DFT results

| Formula | Symmetry | System | Method | Remark | Result |
|---|---|---|---|---|---|
| free-standing (001) slab of polar orthorhombic (Pca21) ZrO₂ with 8 cation layers | - | polarization along c, 1 OH⁻ adsorbed on the positive surface and 1 H⁺ on the negative surface per 27 Å² cell | LDA on r2SCAN+rVV10 geometries | not checked against measurements | E_surf (mean of both faces, relative to the crystal and free H2O at 0 K) 1.26 J/m²; energy measured from the monoclinic (P21/c) bulk and a reservoir of free H₂O at 0 K 303.0 meV per cation; energy of the parent bulk crystal relative to the bulk monoclinic (P21/c) phase 40.1 meV per cation |
| amorphous In-Ga-Zn oxide (In:Ga:Zn = 3:1:2) | - | O atom (bonded to 3 In and 1 Zn at 2.09 to 2.16 Å), defect-free, quenched sample 7 | LAK on r2SCAN geometries | such values missed their lab check; a learned potential made the glass | nuclear quadrupole coupling constant C_Q of ¹⁷O 2.76 MHz |
| N on Si's site with added H near the interface of Al2O3 on Si(001) | - | 3.5 Å into the Si from interface 1, the upper (001) face of Si against Al2O3 | r2SCAN meta-GGA | one site in one model; one charge is only metastable; the same calculation in HSE06 missed its lab check | E_t − E_v (-1/-2), Si 0.88 eV |
| monoclinic indium gallium zinc oxide | P2/m | F–F defect pair (Fᵢ–Fᵢ), Ga and Zn ordered in rows, charge -1, spin 1/2, about Cs symmetry, nucleus: O with 2 Zn at 1.91 to 2.04 Å and 2 Ga at 1.93 to 2.05 Å, 2.44 Å from the atom with the most spin, mean of 2 alike | DD-PBE0 on HSE06 geometries | this charge is never the stable one | isotropic ¹⁷O hyperfine constant A_iso -10.5 MHz; uniaxial hyperfine constant b of the oxygen-17 nucleus (A∥ = a + 2b) -9.06 MHz; C_Q(¹⁷O) -1.78 MHz; integrated spin magnetization in the atom's Voronoi volume 0.047 electrons |
| clean RuAl(110) surface | - | Mo atom (in Cl4Mo; bonded to 4 Cl, and to 2 Ru and Al of the surface) of reacted MoCl5 (split into Cl4Mo (on Al and Ru) and Cl (on Al and Ru)), at a coverage of 1.00/nm² | r2SCAN ΔSCF on r2SCAN+rVV10 geometries | its lab check passed, but had no case like this; its calibration, in a metal, may not carry over; other products may be lower; about the mean of a spin-split line; less sure for a transition metal in a compound | binding energy E_b of the molybdenum 3d5/2 level with respect to the Fermi energy after calibration to one experimental line 228.44 eV |
| gas-phase dissociative electron attachment e⁻ + TiCl(OMe)3 → TiCl(OMe)2⁻ + OCH3 | - | - | ωB97M-V//ωB97X-D3(BJ) | not checked against measurements; a ground state's spin is unsure | 0 K thermochemical limit for the reaction 3.18 eV |
| SiH₂Br₂ on the Mo/Si-terminated (110) surface of tetragonal MoSi₂ | - | - | RPBE//rev-vdW-DF2 | the same calculation in rev-vdW-DF2 missed its lab check on binding energies; a pose with a barely broken bond is lower; some starts fell apart, so it may be short-lived | harmonic Gibbs free energy of adsorption at 10 Pa and 200 °C 0.34 eV; harmonic Gibbs free energy of adsorption at 10 Pa and 300 °C 0.60 eV; harmonic Gibbs free energy of adsorption at 10 Pa and 400 °C 0.85 eV |
| single gas-phase pair of neutral Zn and As atoms | - | unrestricted formalism, lowest electronic state obtained | scalar-relativistic r2SCAN | - | net number of unpaired electrons at 0.25 Å 1; net number of unpaired electrons at 0.3 Å 1; net number of unpaired electrons at 0.35 Å 1; net number of unpaired electrons at 0.4 Å 1; net number of unpaired electrons at 0.45 Å 5; net number of unpaired electrons at 0.5 Å 1 |
| gaseous GeMe(OMe)3 | - | name: trimethoxy(methyl)germane | binary-encounter-Bethe (BEB) theory on Hartree-Fock orbitals with an ωB97M-V threshold | not checked against measurements | electron-impact ionization rate constant (Maxwellian EEDF, T_e = 2 eV) 2.1e-16 m³/s; electron-impact ionization rate constant (Maxwellian EEDF, T_e = 3 eV) 2.1e-15 m³/s; electron-impact ionization rate constant (Maxwellian EEDF, T_e = 5 eV) 1.7e-14 m³/s; electron-impact ionization rate constant (Maxwellian EEDF, T_e = 10 eV) 1e-13 m³/s |
| dissociation C₃H₄N₂ ⇌ C₃H₃N₂⁻ + H⁺ in water | - | ligand, in any protonation state: pyrazole | PBE0-D3(BJ)/SMD//B3LYP-D4 with 12 explicit outer waters | the method's mean absolute error on like measurements is 1.6 log units | negative base-10 logarithm of the acid dissociation constant at 25 °C 12.2 |
| SiH₂* on Si-terminated C54-TiSi₂(111) | - | - | rev-vdW-DF2 | - | minimum Si-Si bond length between adsorbate and surface 2.46 Å; shortest Si–Ti bond length between adsorbate and surface 2.59 Å; d_Si–H of the adsorbed species 1.50 Å |
| zinc at a Σ5 coincidence-site-lattice symmetric tilt boundary in fcc Cu, (310) plane and [001] tilt axis | - | taking the place of copper atoms, 4.95 solute atoms per square nanometre | LAK + Landauer transport | the same calculation in r2SCAN missed its lab check on pure metals' clean boundaries; may not be converged | Δγ_GB (specific resistance change from the clean GB) -0.017 fΩ m²; resistance-area product 0.140 fΩ m²; average reflection probability R 13.7 %; Landauer conductance per unit cross-sectional area 0.9853 ×10¹⁵ S/m² |
| baddeleyite-type hafnium dioxide | - | substitutional As on the O site (As_O), three-coordinate oxygen site with arsenic relaxed off center, charge state -1, without electron-phonon scattering, orientationally averaged | PBEsol (partly with r2SCAN force constants) + T-matrix and Boltzmann transport | the same calculation in r2SCAN missed its lab check on dopants that give free carriers; the defect's scattering is probably a little low; the host's anharmonic force constants fit less well than usual | defect concentration giving Δκ_L/κ_L,0 = −10% at 300 K 2.4e+19 per cm³; defect concentration giving Δκ_L/κ_L,0 = −50% at 300 K 3.8e+20 per cm³ |
| F-43m InAs containing 2.8×10²⁰ cm⁻³ of Se_As defects (1.56% of As sites) | - | periodic doping, neutral charge state, lattice vectors held at pristine r2SCAN+rVV10 values, SOC off | r2SCAN meta-GGA | the same calculation in HSE06 missed its lab check | theoretical change in the gap between the host-like VBM and CBM on doping -0.011 eV |
| the reaction SiI2N(C(CH3)(NCH(CH3)2))(CH(CH3)2)* → iPr-amd* + SiI2* on Si-terminated CoSi2(111) | - | iPr-amd: N,N'-diisopropylacetamidinate | RPBE//rev-vdW-DF2 | - | forward activation barrier from the adsorbed reactant 0.99 eV |
| aqueous species TaO(OH)₄(H₂O)⁻ | - | distorted octahedral structure, 2S + 1 = 1 | B3LYP-D4/C-PCM with no outer waters | - | Ta–O(oxo) bond distance 1.787 Å; shortest bond distance r(Ta–OH) 1.994 Å; longest Ta–O(hydroxo) distance 2.035 Å; tantalum–water bond length 2.523 Å |